Computed values

* hexagonal Al2BeP2S [P-6m2]: PBE formation energy -0.31 eV/atom